## baddeleyite-type TiO2 (space group P21/c)
PBEsol+DMFT results
largest lasting moment of a d shell in the paramagnet: 0.000 μB
largest instantaneous moment of a d shell: 1.164 μB

## strontium scandium ruthenium oxide (Sr2ScRuO6) (space group R-3, no. 148)
PBEsol+DMFT results
remark: not the ground state
largest lasting moment of a d shell in the paramagnet: 2.350 μB
largest instantaneous moment of a d shell: 2.664 μB

## MnAsS4 (space group C2/m, no. 12), two-dimensional structure, 2-layer-thick film
PBEsol+DMFT results
largest lasting moment of a d shell in the paramagnet: 2.418 μB
largest instantaneous moment of a d shell: 2.811 μB

## A15 trimolybdenum silicide
PBEsol+DMFT results
largest lasting moment of a d shell in the paramagnet: 0.077 μB
largest instantaneous moment of a d shell: 1.739 μB

## AuAl intermetallic (space group Pnma, no. 62), Fe-on-Au substitution, 6.25% Fe substitution
PBEsol+DMFT results
largest lasting moment of a d shell in the paramagnet: 1.391 μB
largest instantaneous moment of a d shell: 2.006 μB

## titanium tantalum niobium carbide (TiTa2NbC4) (space group P4mm, no. 99)
PBEsol+DMFT results
largest lasting moment of a d shell in the paramagnet: 0.055 μB
largest instantaneous moment of a d shell: 1.651 μB
mass enhancement of the quasiparticles: 1.034

## (100) copper molybdate-III surface, 4.6 Å thick layer
PBEsol+DMFT results
remark: not the ground state
largest lasting moment of a d shell in the paramagnet: 0.708 μB
largest instantaneous moment of a d shell: 1.658 μB

## molybdenum germanide (Mo2Ge3) (space group C2/m, no. 12)
PBEsol+DMFT results
largest lasting moment of a d shell in the paramagnet: 0.091 μB
largest instantaneous moment of a d shell: 1.756 μB

## manganese chromium titanium selenide (MnCr2TiSe6) (space group R3, no. 146), Sn-on-Cr substitution (site 1 of 2), 1/6 substitution
PBEsol+DMFT results
largest lasting moment of a d shell in the paramagnet: 4.662 μB
largest instantaneous moment of a d shell: 4.701 μB

## strontium vanadium nitride (Sr3VN3) (space group Cmcm, no. 63), neutral N-site vacancy (site 1 of 2), 28 atoms per supercell
PBEsol+DMFT results
largest lasting moment of a d shell in the paramagnet: 1.342 μB
largest instantaneous moment of a d shell: 2.064 μB

## scheelite-type potassium perruthenate
PBEsol+DMFT results
largest lasting moment of a d shell in the paramagnet: 0.539 μB
largest instantaneous moment of a d shell: 1.719 μB
mass enhancement of the quasiparticles: 1.467

## NbCo4Pt intermetallic (space group F-43m, no. 216), neutral Pt-site vacancy, 24 atoms per supercell
PBEsol+DMFT results
largest lasting moment of a d shell in the paramagnet: 0.641 μB
largest instantaneous moment of a d shell: 1.755 μB

## Ti2W3 intermetallic (space group R-3m, no. 166), (0001) surface, 9.1 Å thick layer
PBEsol+DMFT results
largest lasting moment of a d shell in the paramagnet: 0.344 μB
largest instantaneous moment of a d shell: 1.667 μB
mass enhancement of the quasiparticles: 1.159

## ScNi2Ga intermetallic (space group Fm-3m, no. 225), (110) surface, 4.2 Å thick layer
PBEsol+DMFT results
largest lasting moment of a d shell in the paramagnet: 0.038 μB
largest instantaneous moment of a d shell: 0.983 μB
mass enhancement of the quasiparticles: 1.141

## cobalt (Co) (space group P6/mmm, no. 191), (0001) surface, 10.4 Å thick layer
PBEsol+DMFT results
largest lasting moment of a d shell in the paramagnet: 1.521 μB
largest instantaneous moment of a d shell: 1.854 μB
mass enhancement of the quasiparticles: 2.726

## lanthanum titanium germanide (LaTiGe) (space group P4/nmm, no. 129), (100) surface, 10.3 Å thick layer
PBEsol+DMFT results
largest lasting moment of a d shell in the paramagnet: 0.478 μB
largest instantaneous moment of a d shell: 1.680 μB
mass enhancement of the quasiparticles: 1.203

## titanium cobalt silicide (TiCoSi) (space group P-62m, no. 189)
PBEsol+DMFT results
largest lasting moment of a d shell in the paramagnet: 0.163 μB
largest instantaneous moment of a d shell: 1.608 μB

## Rh4NiZnIn2 intermetallic (space group P4/mmm, no. 123), neutral antisite In on the Zn sublattice, 32 atoms per supercell
PBEsol+DMFT results
largest lasting moment of a d shell in the paramagnet: 0.790 μB
largest instantaneous moment of a d shell: 1.150 μB

## L12 Pt3Cr (space group Pm-3m, no. 221), Ge-on-Pt substitution, 16.7% Ge substitution
PBEsol+DMFT results
largest lasting moment of a d shell in the paramagnet: 3.684 μB
largest instantaneous moment of a d shell: 3.884 μB

## sodium lead manganese chloride (Na2PbMnCl6) (space group R3, no. 146), neutral Na-site vacancy (site 1 of 2), 30 atoms per supercell
PBEsol+DMFT results
largest lasting moment of a d shell in the paramagnet: 4.875 μB
largest instantaneous moment of a d shell: 4.888 μB

## NaBa2RuO6 (space group Fm-3m)
PBEsol+DMFT results
largest lasting moment of a d shell in the paramagnet: 0.496 μB
largest instantaneous moment of a d shell: 1.748 μB
mass enhancement of the quasiparticles: 1.278

## tantalum tungsten oxide (Ta3WO6) (space group R3, no. 146), vanadium-on-Ta substitution (site 3 of 3), 1/12 substitution
PBEsol+DMFT results
largest lasting moment of a d shell in the paramagnet: 2.750 μB
largest instantaneous moment of a d shell: 2.888 μB

## NbPt6In intermetallic (space group P4/mmm, no. 123), W-on-Nb substitution, 1/4 substitution
PBEsol+DMFT results
largest lasting moment of a d shell in the paramagnet: 0.125 μB
largest instantaneous moment of a d shell: 1.693 μB

## β-Al9Mn3Si
PBEsol+DMFT results
largest lasting moment of a d shell in the paramagnet: 0.851 μB
largest instantaneous moment of a d shell: 2.061 μB

## Co2TlSe2 (space group I4/mmm), (101) surface, 3.6 Å film
PBEsol+DMFT results
largest lasting moment of a d shell in the paramagnet: 0.719 μB
largest instantaneous moment of a d shell: 1.598 μB
mass enhancement of the quasiparticles: 2.008

## TaNi5 intermetallic (space group P2/m, no. 10)
PBEsol+DMFT results
largest lasting moment of a d shell in the paramagnet: 0.107 μB
largest instantaneous moment of a d shell: 1.030 μB
mass enhancement of the quasiparticles: 1.418

## magnesium orthosilicate (Mg2SiO4) (space group P-3m1, no. 164), Mo-on-Si substitution, 1/6 substitution
PBEsol+DMFT results
largest lasting moment of a d shell in the paramagnet: 1.818 μB
largest instantaneous moment of a d shell: 2.170 μB

## RuCo2Cu (space group I-4m2)
PBEsol+DMFT results
largest lasting moment of a d shell in the paramagnet: 0.880 μB
largest instantaneous moment of a d shell: 1.675 μB
mass enhancement of the quasiparticles: 2.051

## Cs2RbFeF6 (space group Fm-3m)
PBEsol+DMFT results
largest lasting moment of a d shell in the paramagnet: 4.806 μB
largest instantaneous moment of a d shell: 4.824 μB

## Pt2Ni5 intermetallic (space group C2/m, no. 12), (001) surface, 5.7 Å thick layer
PBEsol+DMFT results
largest lasting moment of a d shell in the paramagnet: 0.762 μB
largest instantaneous moment of a d shell: 1.062 μB
mass enhancement of the quasiparticles: 3.105

## Mn6FeCo intermetallic (space group P4/mmm, no. 123), Zn-on-Co substitution, 1/4 substitution
PBEsol+DMFT results
largest lasting moment of a d shell in the paramagnet: 0.898 μB
largest instantaneous moment of a d shell: 2.233 μB

## Rh3Cu5 (space group R-3m)
PBEsol+DMFT results
largest lasting moment of a d shell in the paramagnet: 0.172 μB
largest instantaneous moment of a d shell: 1.214 μB